Calculated properties

Compound & Symmetry & Case & Theory & K$_0$ [GPa] \\
\hline
SrPdB$_2$O$_5$ & P1 & - & r2SCAN & 53 \\
Pt$_2$In$_3$ & P$\bar{3}$m1 & - & r2SCAN & 128 \\
LuCuBeP$_2$ & P$\bar{3}$m1 & spin-paired calculation & r2SCAN & 103 \\
Cs$_2$KAs & P6$_3$/mmc & - & r2SCAN+rVV10 & 14 \\